Simulation summary

* Ca5Sn2P6 [Pbam]: DFT (r2SCAN) heat of formation -1.0 eV per atom